hybrid DFT (HSE06) gives Pt on Si's site near the interface of pseudomorphic Si0.75Ge0.25 on Si(001) (distance from interface 1 into Si0.75Ge0.25 = 2.1 Å, 4 bonds to Si) (remark: one site in one model) a vertical charge transition level above the Si0.75Ge0.25 VBM (charge 0 → -1) of 0.79 eV, a relaxation energy after the vertical transition from charge 0 to -1 of 0.13 eV, a vertical charge transition level above the Si0.75Ge0.25 VBM (charge -1 → 0) of 0.52 eV, a relaxation energy after the vertical transition from charge -1 to 0 of 0.14 eV and a total mass-weighted displacement, 0/-1 of 2.5 amu^½ Å.